Computed values

Within PBE0, orthorhombic Sn₃Ga₁₂Sb₆Te₂S (#42) is found to have an energy of mixing from Ga4SnSb2Te and Ga4SnSb2S in the Fmm2 structure of 3.852 meV/atom.